First-principles data

- Mg3CdTe4 (P-43m), Pt on Cd's site, an ordered alloy: DD-RSH-CAM nearest-neighbour Pt–Te distance, charge state 0 2.67 Å, platinum displacement from the lattice site in the 0 charge state 0.26 Å, nearest-neighbour Pt–Te distance, charge state -1 2.70 Å, platinum displacement from the lattice site in the -1 charge state 0.03 Å, nearest-neighbour Pt–Te distance, charge state -2 2.64 Å, platinum displacement from the lattice site in the -2 charge state 1.41 Å